Task: estimate the PET-MAD-S 1.6 (machine-learned potential) result for Mo5Ta in C2/m, no. 12.
Answer: atomic volume 16.1 A^3/atom

Q: What does PBEsol give for Mn7Ir in I4/mmm (remark: doubtful)?
A: The lowest optical phonon frequency at Γ (imaginary shown as negative) is 135.3 cm⁻¹.